r²SCAN + Kubo-Greenwood on PBEsol geometries run on Cu2Al3 (P-3m1), randomly placed Al atoms on Cu sites, 6.0 per 100 lattice sites, or 15% of the Cu sites, atoms at rest, averaged over directions (remark: a cell changed shape, which a film might not allow; it may no longer have this structure) finished: residual resistivity = 32.2 μΩ cm, residual resistivity per defect concentration = 5.4 μΩ cm per % of sites